First-principles data

U2N2Te [I4/mmm] by r²SCAN => field gradient Vzz (N) -0.26 ×10²¹ V/m², field gradient's asymmetry (N) 0.31, quadrupole coupling size (N) 0.129 MHz, highest NQR line (N) 0.107 MHz, field gradient Vzz (Te) -0.83 ×10²¹ V/m², field gradient's asymmetry (Te) 0.51
beta-La2WO6, point defect Co_W, site 4a at 0.05 0.73 0.82, in the growth that favours it most by r2SCAN with HSE06 band edges (remark: further charges may be stable) => formation energy with Fermi level at valence band top (charge -4) 12.07 eV
SnS1−xTex (x = 0.1) [Pnma], randomly substituted solid solution by HSE => calculated gap bowing 0.32 eV
C4H12N12Na2O6 [C2/m], holes by HSE06 + SOC => highest power factor over relaxation time (300 K) 9.7 ×10¹⁰ W/(m K² s), highest power factor over relaxation time (600 K) 8.9 ×10¹⁰ W/(m K² s), highest power factor over relaxation time (900 K) 8.2 ×10¹⁰ W/(m K² s)